Computed values

DFT-HSE06 run on ordered Al0.25Ga0.75O (C2) finished: computed VBM–CBM gap = 3.42 eV
DFT-r2SCAN run on Ti2TaMo6 (C2/m) finished: volume per atom = 15.9 Å^3/atom
DFT-PBEsol run on Nb3Mo9Al4 (P-4m2), neutral molybdenum-on-aluminum antisite defect (Mo_Al) (next to 10 Mo and 2 Nb), supercell size: 32 atoms finished: electronic DOS in a window of about ±0.4 eV centered on the Fermi energy = 0.537 states/eV per atom
HSE06+D3(BJ) run on ordered Hf0.6Zr0.4SSe (P3m1) finished: computed maximum gap around the Fermi energy = 1.269 eV, computed gap between the highest occupied and lowest unoccupied levels = 1.269 eV